First-principles data

Formula; Space group; Method; Result; experimental value
CuTiPSe5; P-1, no. 2; r2SCAN+rVV10; "effective mass of electrons in the layer plane 1.2 m_e; electron density-of-states effective mass 2.4 m_e; conduction-band effective DOS at 300 K 9.3e+19 cm⁻³; splitting between the lowest and second-lowest conduction bands 0.00 eV; hole mass 1.4 m_e; in-plane effective mass of holes 0.93 m_e"; -
C8H5CoKO5; C2/c, no. 15; r2SCAN+rVV10; "effective mass of electrons in the layer plane 19 m_e; electron density-of-states effective mass 7.1 m_e; conduction-band effective DOS at 300 K 4.8e+20 cm⁻³; E(next same-spin CB) − E(lowest CB) 0.00 eV; exchange splitting between the conduction band minima of the two spin channels 0.03 eV; hole mass 8.7 m_e"; -
ordered ZrSe0.5S1.5; C2/m, no. 12; r2SCAN+rVV10; "effective mass of electrons in the layer plane 0.45 m_e; electron density-of-states effective mass 1.2 m_e; conduction-band effective DOS at 300 K 3.5e+19 cm⁻³; splitting between the lowest and second-lowest conduction bands 0.27 eV; hole mass 0.66 m_e; in-plane effective mass of holes 0.62 m_e"; -
Ti2I2BrCl; Pmn2_1, no. 31; r2SCAN+U+rVV10; "effective mass of electrons in the layer plane 7.2 m_e; electron density-of-states effective mass 11 m_e; conduction-band effective DOS at 300 K 8.9e+20 cm⁻³; E(next same-spin CB) − E(lowest CB) 0.00 eV; hole mass 13 m_e; in-plane effective mass of holes 9.4 m_e"; -
C8H16B2CaN4; Ccce; r2SCAN+rVV10; "effective mass of electrons in the layer plane 8.0 m_e; electron density-of-states effective mass 4.3 m_e; conduction-band effective DOS at 300 K 2.3e+20 cm⁻³; splitting between the lowest and second-lowest conduction bands 0.00 eV; hole mass 3.8 m_e; in-plane effective mass of holes 3.9 m_e"; -
C18H18Bi2Br6S4; P-1, no. 2; r2SCAN+rVV10; "effective mass of electrons in the layer plane 1.0 m_e; electron density-of-states effective mass 2.9 m_e; conduction-band effective DOS at 300 K 1.2e+20 cm⁻³; splitting between the lowest and second-lowest conduction bands 0.10 eV; hole mass 3.4 m_e; in-plane effective mass of holes 2.3 m_e"; -
MgMnSb2S4Br2; C2/m, no. 12; r2SCAN+rVV10; "effective mass of electrons in the layer plane 0.38 m_e; electron density-of-states effective mass 1.6 m_e; conduction-band effective DOS at 300 K 5.3e+19 cm⁻³; E(next same-spin CB) − E(lowest CB) 0.03 eV; hole mass 3.3 m_e; in-plane effective mass of holes 3.6 m_e"; -
AlSbO3; P2_12_12_1, no. 19; r2SCAN+rVV10; "effective mass of electrons in the layer plane 1.8 m_e; electron density-of-states effective mass 3.0 m_e; conduction-band effective DOS at 300 K 1.3e+20 cm⁻³; splitting between the lowest and second-lowest conduction bands 0.00 eV; hole mass 5.1 m_e; in-plane effective mass of holes 5.3 m_e"; -
CdC4N2H4Cl2; C2/m, no. 12; r2SCAN+rVV10; "effective mass of electrons in the layer plane 2.7 m_e; electron density-of-states effective mass 2.0 m_e; conduction-band effective DOS at 300 K 6.8e+19 cm⁻³; splitting between the lowest and second-lowest conduction bands 1.10 eV; hole mass 1.8 m_e; in-plane effective mass of holes 1.3 m_e"; -
AgAuF4; C2/c, no. 15; r2SCAN+rVV10; "effective mass of electrons in the layer plane 10 m_e; electron density-of-states effective mass 24 m_e; conduction-band effective DOS at 300 K 2.9e+21 cm⁻³; splitting between the lowest and second-lowest conduction bands 0.00 eV; hole mass 3.1 m_e; in-plane effective mass of holes 2.1 m_e"; -
K(O2)4; P1; r2SCAN+rVV10; "effective mass of electrons in the layer plane 2.8 m_e; electron density-of-states effective mass 6.0 m_e; conduction-band effective DOS at 300 K 3.7e+20 cm⁻³; E(next same-spin CB) − E(lowest CB) 0.25 eV; exchange splitting between the conduction band minima of the two spin channels 0.16 eV; hole mass 2.6 m_e"; -
C3H6NNaO4; P21/c; r2SCAN+rVV10; "effective mass of electrons in the layer plane 6.9 m_e; electron density-of-states effective mass 8.3 m_e; conduction-band effective DOS at 300 K 6e+20 cm⁻³; splitting between the lowest and second-lowest conduction bands 0.00 eV; hole mass 6.1 m_e; in-plane effective mass of holes 4.1 m_e"; -
PaOBr; C2/m, no. 12; r2SCAN+rVV10; "effective mass of electrons in the layer plane 2.4 m_e; electron density-of-states effective mass 6.4 m_e; conduction-band effective DOS at 300 K 4.1e+20 cm⁻³; E(next same-spin CB) − E(lowest CB) 0.02 eV; hole mass 13 m_e; in-plane effective mass of holes 9.0 m_e"; -
dittmarite-type NH4CoPO4·H2O; -; r2SCAN+U+rVV10; "effective mass of electrons in the layer plane 22 m_e; electron density-of-states effective mass 24 m_e; conduction-band effective DOS at 300 K 2.9e+21 cm⁻³; E(next same-spin CB) − E(lowest CB) 0.76 eV; hole mass 3.1 m_e; in-plane effective mass of holes 2.0 m_e"; -
ZnGeO3; Pmma, no. 51; r²SCAN; "effective mass of electrons in the layer plane 0.31 m_e; electron density-of-states effective mass 0.32 m_e; conduction-band effective DOS at 300 K 4.5e+18 cm⁻³; splitting between the lowest and second-lowest conduction bands 1.89 eV; hole mass 1.6 m_e; in-plane effective mass of holes 1.1 m_e"; -
CsHfCl14; P1, no. 1; r2SCAN+rVV10; "effective mass of electrons in the layer plane 48 m_e; electron density-of-states effective mass 13 m_e; conduction-band effective DOS at 300 K 1.1e+21 cm⁻³; E(next same-spin CB) − E(lowest CB) 2.35 eV; exchange splitting between the conduction band minima of the two spin channels 2.29 eV; hole mass 15 m_e"; -
C2H3CuN4S; P2_1/c, no. 14; r2SCAN+rVV10; "effective mass of electrons in the layer plane 7.0 m_e; electron density-of-states effective mass 14 m_e; conduction-band effective DOS at 300 K 1.3e+21 cm⁻³; splitting between the lowest and second-lowest conduction bands 0.00 eV; hole mass 15 m_e; in-plane effective mass of holes 10 m_e"; -
CeSc2I6; C2/m, no. 12; r2SCAN+rVV10; "effective mass of electrons in the layer plane 1.5 m_e; electron density-of-states effective mass 2.1 m_e; conduction-band effective DOS at 300 K 7.7e+19 cm⁻³; E(next same-spin CB) − E(lowest CB) 0.02 eV; hole mass 7.9 m_e; in-plane effective mass of holes 6.2 m_e"; -
Bi2CrSe4Cl; C2/m; r2SCAN+rVV10; "effective mass of electrons in the layer plane 1.2 m_e; electron density-of-states effective mass 2.1 m_e; conduction-band effective DOS at 300 K 7.4e+19 cm⁻³; E(next same-spin CB) − E(lowest CB) 0.23 eV; hole mass 0.67 m_e; in-plane effective mass of holes 0.52 m_e"; -
C8H6Cl2HgN4; P2/c, no. 13; r2SCAN+rVV10; "effective mass of electrons in the layer plane 3.6 m_e; electron density-of-states effective mass 4.1 m_e; conduction-band effective DOS at 300 K 2.1e+20 cm⁻³; splitting between the lowest and second-lowest conduction bands 0.00 eV; hole mass 2.2 m_e; in-plane effective mass of holes 1.5 m_e"; -
LiPdPaS3; Cmcm, no. 63; r2SCAN+rVV10; "effective mass of electrons in the layer plane 8.1 m_e; electron density-of-states effective mass 18 m_e; conduction-band effective DOS at 300 K 2e+21 cm⁻³; splitting between the lowest and second-lowest conduction bands 0.00 eV; hole mass 1.7 m_e; in-plane effective mass of holes 1.2 m_e"; -
NiTeSe2; P21; r2SCAN+rVV10; "effective mass of electrons in the layer plane 0.37 m_e; electron density-of-states effective mass 1.8 m_e; conduction-band effective DOS at 300 K 6.2e+19 cm⁻³; splitting between the lowest and second-lowest conduction bands 0.00 eV; hole mass 1.4 m_e; in-plane effective mass of holes 2.3 m_e"; -
OsOBr2; Immm, no. 71; r2SCAN+rVV10; "effective mass of electrons in the layer plane 0.17 m_e; electron density-of-states effective mass 4.2 m_e; conduction-band effective DOS at 300 K 2.1e+20 cm⁻³; E(next same-spin CB) − E(lowest CB) 0.00 eV; hole mass 0.40 m_e; in-plane effective mass of holes 0.27 m_e"; -
C15H10AgN5O4; P2_1, no. 4; r2SCAN+rVV10; "effective mass of electrons in the layer plane 4.8 m_e; electron density-of-states effective mass 6.5 m_e; conduction-band effective DOS at 300 K 4.2e+20 cm⁻³; splitting between the lowest and second-lowest conduction bands 0.00 eV; hole mass 6.3 m_e; in-plane effective mass of holes 4.2 m_e"; -
ordered InTe0.75Se0.25; Pmn2_1, no. 31; r2SCAN+rVV10; "effective mass of electrons in the layer plane 0.38 m_e; electron density-of-states effective mass 0.56 m_e; conduction-band effective DOS at 300 K 1e+19 cm⁻³; splitting between the lowest and second-lowest conduction bands 0.49 eV; hole mass 0.39 m_e; in-plane effective mass of holes 0.44 m_e"; -
C10H18N2O6Zn2; P21/c; r2SCAN+rVV10; "effective mass of electrons in the layer plane 1.3 m_e; electron density-of-states effective mass 1.6 m_e; conduction-band effective DOS at 300 K 5.1e+19 cm⁻³; splitting between the lowest and second-lowest conduction bands 0.00 eV; hole mass 2.7 m_e; in-plane effective mass of holes 2.4 m_e"; -
TlYHgS3; Cmcm, no. 63; r2SCAN+rVV10; "effective mass of electrons in the layer plane 0.38 m_e; electron density-of-states effective mass 2.4 m_e; conduction-band effective DOS at 300 K 9.6e+19 cm⁻³; splitting between the lowest and second-lowest conduction bands 0.00 eV; hole mass 1.3 m_e; in-plane effective mass of holes 1.4 m_e"; -
InTe; C2/m; r2SCAN+rVV10; "effective mass of electrons in the layer plane 0.14 m_e; electron density-of-states effective mass 0.14 m_e; conduction-band effective DOS at 300 K 1.4e+18 cm⁻³; splitting between the lowest and second-lowest conduction bands 1.50 eV; hole mass 0.25 m_e; in-plane effective mass of holes 0.21 m_e"; InTe (tetragonal, I4/mcm): hole mass = 0.26 m_e
GdIrBr6; C2, no. 5; r2SCAN+rVV10; "effective mass of electrons in the layer plane 3.7 m_e; electron density-of-states effective mass 3.5 m_e; conduction-band effective DOS at 300 K 1.6e+20 cm⁻³; E(next same-spin CB) − E(lowest CB) 0.11 eV; exchange splitting between the conduction band minima of the two spin channels 0.05 eV; hole mass 2.2 m_e"; -
GaSe; C2/m; r2SCAN+rVV10; "effective mass of electrons in the layer plane 0.21 m_e; electron density-of-states effective mass 0.25 m_e; conduction-band effective DOS at 300 K 3.1e+18 cm⁻³; splitting between the lowest and second-lowest conduction bands 0.42 eV; hole mass 0.81 m_e; in-plane effective mass of holes 1.5 m_e"; GaSe (phase not stated): hole mass = 0.5 m_e (density-of-states, approximate value, p-type, Hall constant)
CaH3SBr3; Cm, no. 8; r2SCAN+rVV10; "effective mass of electrons in the layer plane 1.1 m_e; electron density-of-states effective mass 1.7 m_e; conduction-band effective DOS at 300 K 5.3e+19 cm⁻³; splitting between the lowest and second-lowest conduction bands 0.21 eV; hole mass 6.0 m_e; in-plane effective mass of holes 6.5 m_e"; -
KNpI6; C2/m, no. 12; r2SCAN+rVV10; "effective mass of electrons in the layer plane 12 m_e; electron density-of-states effective mass 3.9 m_e; conduction-band effective DOS at 300 K 1.9e+20 cm⁻³; E(next same-spin CB) − E(lowest CB) 0.02 eV; hole mass 1.4 m_e; in-plane effective mass of holes 3.1 m_e"; -